Simulation summary

| Compound | Space group | System | Functional | Remark | Result |
|---|---|---|---|---|---|
| HfO2/SiO2 gate stack on Si(001) | - | O atom (bonded to 2 Si at 1.63 to 1.64 Å with an angle of 124°; 1.7 Å into the amorphous SiO2 from the SiO2/HfO2 interface nearest the channel's lower face) in a stack | PBEsol ΔSCF on HSE06 geometries | atoms' shifts narrowly missed their lab check; one small model of the interface | shift in oxygen 1s binding energy from the average for atoms inside the amorphous SiO2 layer atop the channel 0.26 eV; O 1s binding energy shift due to initial-state effects, relative to the line averaged over the interior of the amorphous SiO2 film on the channel's upper side 0.35 eV; screening contribution to the O 1s binding-energy shift, referenced to the average inside the amorphous SiO2 on top of the channel -0.09 eV |
| Sb_Rh in Rh(110) (site depth 1.2 Å) | - | - | rev-vdW-DF2 | this method missed its lab check on pure metals | substitutional incorporation energy (Sb source: gaseous SbH3 minus 3/2 H2, Rh sink: crystalline Rh) -2.53 eV; energy of segregation from the corresponding site 5.2 Å deep to this site (negative if favorable) -0.76 eV |
| HfO2:Y,Nb (6.25 and 6.25 cat%, respectively) in the monoclinic P21/c phase | - | unstressed, disorder represented by a single Hf28Y2Nb2O64 quasirandom cell | DFT-LDA | not checked against measurements | average high-frequency dielectric constant ε∞ 5.08 |
| amorphous Al2O3 with 7.2 OH per nm² | - | isopropoxodimethylaluminium adsorbed on a full inhibitor layer of acetylacetone (enol) (bound by Hacac + OH* → C5H7O2* + H2O; 3.6 per nm²), 1.11 nm² cell | ωB97M-V//r²SCAN+rVV10 | not checked against measurements; one patch of a glass that a learned potential made; the slab has a lower form | energy of molecular adsorption, with negative values meaning bound -1.66 eV |
| orthorhombic CaPtSi | Pnma | at the r2SCAN equilibrium geometry, lattice constants ordered b < a < c | r²SCAN + spin-orbit coupling + Boltzmann transport with a constant relaxation time | the same calculation in r2SCAN missed its lab check on Hall coefficients for a constant mean free path; a component's sign depends on the scattering that is assumed | ordinary Hall coefficient for B ∥ a and ωcτ ≪ 1 at 295 K (RH < 0 for electrons) 3.78 ×10⁻¹⁰ m³/C; ordinary RH at 295 K (H ∥ b, low-field limit, negative if electron-like) -3.73 ×10⁻¹⁰ m³/C; low-field ordinary Hall coeff. (295 K, B ∥ c, n-type negative) 1.72 ×10⁻¹⁰ m³/C; orientationally averaged weak-field ordinary Hall coefficient at 295 K 0.589 ×10⁻¹⁰ m³/C |
| intermediate of the gas-phase ligand exchange Pt(acac)2 + Si2H6 → PtH(acac) + CH3C(O)CHC(CH3)OSiH2SiH3 | - | singlet, whose only reacting bonds are the old Pt-O and the new Pt-H; acac: acetylacetonate | ωB97X-D3(BJ) | - | Si–O separation for the bond created by the reaction 2.98 Å; Mayer bond order of the Si–O bond formed in the reaction 0.06 |
| TiN(001)/monoclinic HfO2(010)/TiN(001) capacitor with excess oxygen (3.7 atoms/nm²) | - | N atom (bonded to 5 Ti at 2.08 to 2.17 Å and 1 Al at 2.28 Å; bonded to the added Al; 2.1 Å into the electrode from the electrode's outer plane) at Al on Ti's site (in the electrode's outer plane) in a stack | PBEsol ΔSCF on r²SCAN geometries | atoms' shifts narrowly missed their lab check; one small model of the interface | N 1s core-level shift relative to the same atom in the defect-free structure -0.30 eV; N 1s chemical shift due to initial-state effects, relative to the same atom in the defect-free system -0.28 eV; final-state component of the N 1s CLS vs. the same atom in the defect-free cell -0.02 eV |
| surface reaction NH2(a) → NH(a) + H(a) on Ir(111) at a pre-existing NH coverage of 7.8 nm⁻² | - | 1.03 nm² of surface per periodic cell | rev-vdW-DF2 | not checked against measurements | reaction energy for separately adsorbed reactants and products 0.38 eV |
| TiN(111), with a full layer of O in the places of the next N, and H on one O in three | - | reaction O-H* + MoF6 → O-MoF5* + HF, 0.93 nm² cell | rev-vdW-DF2//r²SCAN+rVV10 | r2SCAN+rVV10 missed its lab check on barriers | apparent barrier (transition state vs. separated reactants) -0.45 eV |
| CH2CNCH2* → CH2N* + CH2C* on Al/Rh-terminated RhAl(110) | - | - | harmonic transition-state theory on rev-vdW-DF2 | this method missed its lab check on barriers | log10(kf/s⁻¹) at 200 °C 2.6; log10(kf/s⁻¹) at 300 °C 4.5; log10(kf/s⁻¹) at 400 °C 5.9; log10(k_rev/s⁻¹) at 300 °C, per site at unit coverages 3.8 |
| gaseous W(CO)4(CNMe)⁺ | - | doublet, cation of: tetracarbonyl(methyl isocyanide)tungsten | ωB97X-D3(BJ) | - | Hirshfeld charge q(W) 0.31 e; minimum Hirshfeld fragment charge of one carbonyl ligand 0.07 e; highest net charge on an individual carbonyl ligand from Hirshfeld population analysis 0.13 e; Hirshfeld charge on the methyl isocyanide ligand 0.35 e; Hirshfeld ρs(W) 0.66; minimum Hirshfeld spin population on a single CO ligand 0.00 |
| bare CoSi2(111) slab whose topmost trilayer is Si–Co–Si | - | O atom (bonded to C and Si) of intact adsorbed Si(OEt)4, adsorption density 0.91 nm⁻² | r²SCAN ΔSCF on r²SCAN+rVV10 geometries | its lab check passed, but had no case like this; the hole is probably overscreened in this small cell | EB(O 1s) (EF = 0, calibrated to one experimental line) 532.43 eV |
| amorphous Si3N4 surface with 4.3 NH2 nm⁻² and 4.3 NH nm⁻² | - | triethylaluminium adsorbed, cell footprint 1.16 nm² | rev-vdW-DF2//r²SCAN+rVV10 | not checked against measurements; one patch of a glass that a learned potential made; the slab has a lower form | energy of molecular adsorption, with negative values meaning bound -1.62 eV |
| F on O's site in amorphous In-Zn oxide (In:Zn = 5:1) | - | at an O site originally bonded to In at 2.04 Å, In at 2.06 Å, In at 2.08 Å, Fermi level at the conduction band minimum, against ½F2 and ½O2 | r2SCAN meta-GGA | a learned potential made the glass; not checked against measurements; one site in one model; a lower form of another sort isn't counted | E^f (q = +1) -1.77 eV |
| gas-phase dissociative ionization e⁻ + GaMe2(SiH3) → GaMe(SiH3) + CH3⁺ + 2 e⁻ | - | - | PBE0-D3(BJ)//ωB97X-D3(BJ) | not checked against measurements | thermochemical threshold Eth(0 K) 13.03 eV |
| hexagonal VSi2 | P6222 | Cu_Si center | r2SCAN meta-GGA | - | relaxation volume in a 243-site supercell 1.2 Å3; distance from the point-defect atom to the closest silicon atom 2.41 Å; Q_Bader(Cu), defect atom -0.36 e |
| OH- and H-passivated Si(100)-2×1 (one of each per dimer, OH lining one side of the row and H the other) | - | S atom (bonded to 2 Si of the surface) of adsorbed atomic S, adsorption density 0.85 nm⁻² | r²SCAN+rVV10 | a bond of the surface opens | distance from S to the nearest surface Si atom 2.16 Å; length of the longest bond from sulfur to surface silicon 2.17 Å; Δz above the uppermost heavy atom of the adsorbate-free surface -0.1 Å |
| 3C-SiC | F-43m | interstitial Cl, charge +1, no free-carrier scattering, 1e20 defects/cm³ | HSE06 (partly with r²SCAN force constants) + T-matrix and Boltzmann transport | the same calculation in r2SCAN missed its lab check on dopants that give free carriers; the defect's scattering is probably a little low; may not be converged in the phonon mesh; from a small supercell, whose images affect the defect strongly | relative decrease in lattice thermal conductivity κL at 300 K 55 %; extra thermal resistivity at T = 300 K 2.2 m K/kW |
| carbon adatom layer on the silicon-terminated NiSi2(111) surface | - | 1.15 nm² of surface per periodic cell | rev-vdW-DF2 | not checked against measurements; the surface itself rearranges; may be far too high, as forms that rebuild the surface were set aside | integral formation energy per adsorbate at 7.8 nm⁻², CH4(g)/H2(g) references 2.41 eV |
| the gas-phase dissociation TaCl5(AsH3) → TaCl4(AsH3) + Cl | - | - | PBE0-D3(BJ)//ωB97X-D3(BJ) | not checked against measurements | BDE at 0 K 3.67 eV |
| α-quartz SiO2 | P3221 | V_Si center, total spin moment of 1 μB in the -3 charge state and 0 μB in the -4 charge state, with a metastable structure in the -4 charge state | HISS | an unsure charge correction; one vibration describes it poorly; from an extrapolated curve; such values missed their lab check | Huang–Rhys S of the final charge state -3 after a vertical transition at the geometry of charge state -4 120 |
| reaction CO* → C* + O* on Si-terminated MnP-type RhSi(011) (axes b < a < c) | - | - | harmonic transition-state theory on r²SCAN+rVV10//rev-vdW-DF2 | the same calculation in rev-vdW-DF2 missed its lab check on barriers; a much lower path may exist | log10(kf/s⁻¹) at 200 °C -14.7; log10(kf/s⁻¹) at 300 °C -10.0; log10(kf/s⁻¹) at 400 °C -6.7; log10(k_rev/s⁻¹) at 300 °C, per site at unit coverages 3.6; log10 of the fraction of gas-phase collisions with the surface that lead to reaction at 300 °C -15.0 |
| Hf0.5Zr0.5O2 in the antipolar Pbca structure with a cation-site Si doping level of 6.25% | - | in-plane lattice fixed to the polar phase's (111) plane at -2% biaxial strain, most stable orientation of this phase, one Hf15Zr15Si2O64 special quasirandom structure | r²SCAN+rVV10 | not checked against measurements | energy relative to the polar orthorhombic Pca2_1 film 4.5 meV per formula unit |
| loss of CF3⁺ from gaseous CF3OCF3⁺ to leave neutral CF3O | - | parent molecule: bis(trifluoromethyl) ether | ωB97M-V//ωB97X-D3(BJ) | not checked against measurements | dissociation energy (T = 0 K) 0.55 eV |
| cubic YSn3 | - | - | RPBE + Boltzmann transport | the same calculation in r2SCAN missed its lab check; the phonons aren't converged; the mean free path is too short for Boltzmann transport to be reliable | electron-phonon resistivity ρe-ph at T = 295 K 26.0 μΩ cm; electron-phonon resistivity ρe-ph at T = 373 K 33.0 μΩ cm; electron-phonon resistivity ρe-ph at T = 673 K 59.4 μΩ cm |
| t-ZrO2:Ba (P42/nmc) with 3.12% Ba on the cation sublattice and 1.56% charge-compensating V_O on the O sublattice | - | in-plane lattice fixed to the polar phase's (111) plane at -3% biaxial strain, most stable orientation of this phase, one Zr31BaO63 special quasirandom structure | r2SCAN meta-GGA | the same calculation in r2SCAN+rVV10 missed its lab check; the tetragonal cell is distorted, and is tetragonal only on average | mean static dielectric constant at fixed strain 36.4; static ε^S33 in the film frame, fourfold axis at ~55° to the film normal 47.3; smallest principal component of the clamped static dielectric tensor 18.3; intermediate principal static dielectric constant at constant strain 32.9; highest principal component of the static clamped-strain permittivity 58.2 |
| one F atom replacing one O atom in amorphous Ga-Zn oxide (Ga:Zn atomic ratio 1:2) | - | charge -1, as a fluoride ion, with two electrons trapped near it, with F bonded to Ga at 1.92 Å, Zn at 2.16 Å | r2SCAN meta-GGA | a learned potential made the glass; the ion has left its site, so it's more like an interstitial near a neutral vacancy | highest harmonic LVM wavenumber of the defect in a rigid host 399 1/cm; Bader charge q_Bader of that F -0.79 e |
| Si36N22C28H54 model of a-SiCN:H at 39 at% H | - | reaction Si-CH3 + HCl → Si-Cl + CH4 of one molecule with one Si-CH3 bond, at one 1.87 Å bond picked for a low transition state and for a low product, with the attacked Si bonded to 2 N and 2 C, and the leaving C to 3 H and 1 Si at angles of 110°, 111° and 113° to the bond, at the transition state | r²SCAN+rVV10 | the glass is a bond-switching model; the highest of 2 saddles | imaginary-mode wavenumber with the rest of the host held rigid 495 1/cm; leaving-group distance d(Si–C_lg) at the attacked Si 2.11 Å; r(Si_attacked–Cl_molecule) 3.53 Å; distance d(Cl–H) between the molecule's Cl and the H being transferred 1.76 Å; r(leaving C···transferred H) 1.26 Å |
| amorphous indium gallium zinc oxide with an atomic ratio of In:Ga:Zn = 3:1:1 | - | O atom (bonded to 3 In and 1 Ga at 1.86 to 2.50 Å), melt-quench model no. 1, without defects | LAK on r²SCAN geometries | such values missed their lab check; a learned potential made the glass | ¹⁷O C_Q -3.03 MHz |
| reaction Ru(acac)3* → Ru(CH3C(O)CHC(CH2)O)(acac)2* + H* on Ru(0001) precovered with 3.8 NH per nm² | - | 1.59 nm² cell, acac: acetylacetonate | RPBE//rev-vdW-DF2 | - | ΔΔE_TS (covered − clean, each vs. gas phase) 1.08 eV |
| boron-doped Si3Ge (P-4m2) containing 1.9×10²⁰ cm⁻³ of substitutional B_Ge (1.56% of that sublattice) | - | ordered alloy supercell, periodic charge-neutral doping, pristine r2SCAN lattice constants, SOC not included | r2SCAN meta-GGA | not checked against measurements | distance of EF below the VB edge 0.123 eV; EC − EF 0.676 eV |
| amorphous HfO2 film on amorphous SiO2 | - | Hf atom (bonded to 6 O at 2.00 to 2.32 Å; 0.0 Å from the defect's centre; 2.0 Å into the amorphous HfO2 from the interface) at a regular Hf atom (as a self-trapping site) (charge -2; 2.0 Å into the amorphous HfO2 from the interface) in a stack | HSE06 ΔSCF | atoms' shifts narrowly missed their lab check; one small model of the interface; includes a wider rearrangement of the stack; the frozen core made Hf's shifts 21% too large in test molecules | Hf 4f core-electron binding energy shift (ΔCEBE), zeroed at the interior average of the amorphous HfO2 film without the defect -2.06 eV |